Simulation summary

Within ωB97X-D3(BJ), the transition state of the gas-phase protolysis Si(CH3)4 + CH3OH → Si(CH3)3(OCH3) + CH4 (singlet path) is found to have a breaking silicon–carbon bond distance of 2.27 Å, a MBO(Si–C) for the breaking bond of 0.67, a breaking hydrogen–oxygen bond distance of 1.07 Å, a MBO(H–O) for the breaking bond of 0.63, a forming Si–O bond length of 1.92 Å and a forming-bond Si-O Mayer BO of 0.56.